Computed values

CLa8O26Si5Sr2 [P1]; DFT-r2SCAN; ΔH_f -3.43 eV atom⁻¹
Al18Co8MgMn9 [C2/m]; DFT-r2SCAN; ΔH_f -0.35 eV atom⁻¹
Ba4Nb3O10 [I4/mmm]; DFT-r2SCAN; ΔH_f -3.08 eV atom⁻¹
ThSi2-type YSi2 [I41/amd]; DFT-r2SCAN; ΔH_f -0.56 eV atom⁻¹
Tl8ZrTi7W8O40F8 [Cm]; r2SCANh; ΔH_f -2.58 eV atom⁻¹
C3Cr2V2 [Cmcm], non-spin-polarized; DFT-r2SCAN; ΔH_f -0.24 eV atom⁻¹
Ag2ZnIn2S5 [Cm]; r2SCAN+rVV10; ΔH_f -0.62 eV atom⁻¹
Sc4SnTe3 [I4/mmm]; r2SCAN+rVV10; ΔH_f -1.20 eV atom⁻¹
Al26BP27 [F-43m]; B3LYP; ΔH_f -0.91 eV atom⁻¹
Al15GaN16O16Zn16 [Cm]; r2SCANh; ΔH_f -1.68 eV atom⁻¹
Al53GaN54 [R3]; DFT-r2SCAN; ΔH_f -1.61 eV atom⁻¹
BiLaOS2 [P4/nmm]; vdW-DF3-opt2; ΔH_f -1.88 eV atom⁻¹